At the HSE06 hybrid DFT level, cubic InAgIrMg (1 1 0) [F4̄3m] (4.6 Å film) (remark: doubtful: it includes the strain energy of another functional's geometry) shows a surface energy of 1.0 J/m².
At the DFT (PBEsol) level, tetragonal Co₂HfSc (1 1 0) [P4/mmm] (6.6 Å film) shows a magnetic moment of 0.0 μB per atom.
According to rev-vdW-DF2, Pb incorporated on the Sn sublattice (next to 2 Ge and 2 Si) in triclinic SnGe₄Si [P1] (1 in 4) has a density of states within about 0.4 eV of the Fermi level of 0.063 states/eV per atom.
At the HSE06 hybrid DFT level, Rb incorporated on the Ba sublattice in hexagonal Cu₂Pt₃Ba [P6/mmm] (1 in 6) (remark: doubtful) shows a substitution energy of 2.9 eV.
At the r2SCAN meta-GGA level, cubic ordered Hf₀.₅Zr₀.₅Ni₂ [F4̄3m] shows a lattice constant a of 6.890 Å.
At the DFT (PBEsol) level, monoclinic CrV₄Ti (0 1 0) [C2/m] (6.2 Å film) shows a surface energy of 2.6 J/m².
At the HSE06 hybrid DFT level, D019 InNi₃ shows a density of states within about 0.4 eV of the Fermi level of 0.367 states/eV per atom and a largest spin moment on one atom of 0.671 μB.
According to DFT-LDA, tetragonal Cu₂PtCo [P4mm] (remark: doubtful: it includes the strain energy of another functional's geometry) has a formation energy of 0.0 eV per atom.
At the r2SCAN meta-GGA level, Pb incorporated on the Sr sublattice (10-fold site) in tetragonal tristrontium silicate [I4/mcm] (1 in 12) shows a substitution energy of 4.3 eV.
At the MEAM (force field) level, monoclinic PdV₅ (1 0 0) [C2/m] (17.7 Å film) shows a surface energy of 2.7 J/m².
At the HSE06 hybrid DFT level, orthorhombic BiCa₄Te₂Br [Cccm] shows an onset of strong absorption (10 per μm) of 2.567 eV, a reflectance at 589 nm of 23.93 %, a refractive index at 589 nm of 2.906, an extinction coefficient at 589 nm of 0.154, a refractive index at 193 nm of 1.831 and an extinction coefficient at 193 nm of 1.905.
At the DFT (PBEsol) level, Hf incorporated on the Y sublattice in tetragonal ScY₂Te₂ [P4/mbm] (1 in 12) shows a density of states within about 0.4 eV of the Fermi level of 0.909 states/eV per atom.
According to r2SCAN meta-GGA, kagome metal potassium vanadium antimonide has a lattice constant a of 5.452 Å and a lattice constant c of 9.210 Å.
According to DFT (PBEsol), orthorhombic TaZrN₃ [Pnma] has a formation energy of -1.4 eV per atom.
At the DFT (PBEsol) level, Ta incorporated on the Nb sublattice in rhombohedral Mo₂NbHf₃N₆ [R3] (1 in 4) shows a substitution energy of 0.1 eV.
At the OFR2 level, cubic CoUPbBaO₆ [F4̄3m] (remark: doubtful) shows a volume of 13 Å³ per atom.